Calculations on a Zn substitutional on Ga complexed with a Hf substitutional on Ga in monoclinic Ga₂O₃ (lowest-energy configuration for each charge state) with HSE06 (remark: the supercell may bias an open shell's anisotropy; not checked against measurements) yield an E_f(strained) − E_f(unstrained) for q = +1 at E_F = E_VBM, hydrostatic ΔV/V_0 = -1.5% of 203 meV, an E_f(strained) − E_f(unstrained) for q = +1 at E_F = E_VBM, hydrostatic ΔV/V_0 = +1.5% of -200 meV, a change in defect formation energy at -2% biaxial strain in the (001) plane for charge state +1, with the Fermi level at the VBM of 452 meV, a change in defect formation energy at +2% biaxial strain in the (001) plane for charge state +1, with the Fermi level at the VBM of -393 meV, a formation energy relative to the unstrained crystal at -1% strain under [100] uniaxial stress, charge +1, Fermi energy at the valence band edge of 77 meV and a formation energy relative to the unstrained crystal at +1% strain under [100] uniaxial stress, charge +1, Fermi energy at the valence band edge of -75 meV.